First-principles data

r2SCAN+rVV10 run on V3Se2Te4 (P-6m2) finished: largest spin moment on one atom = 1.331 μB
PBEsol+U run on cubic barium uranium chromium oxide Ba₂UCrO₆ (Fm-3m) finished: largest spin moment on one atom = 2.554 μB
r2SCAN run on rhombohedral chromium aluminum fluoride CrAlF₆ (R-3) finished: largest spin moment on one atom = 2.738 μB
HSE06 run on orthorhombic Cr₂S₂ClI (Pmm2) finished: largest spin moment on one atom = 3.060 μB